{"formula": "reaction [Cd(C2H3N3)(H2O)5]²⁺ + C2H3N3 ⇌ [Cd(C2H3N3)2(H2O)4]²⁺ + H2O in aqueous solution", "case": "ligand, in any protonation state: 1,2,4-triazole", "xc": "ωB97M-V/SMD//B3LYP-D4 with no outer waters", "remark": "this method missed its lab check; the method's mean absolute error on like measurements is 9.3 log units", "base-10 logarithm of the binding constant K at 25 °C": 0.1, "ΔrG⦵(25 °C) [kJ/mol]": -0.6}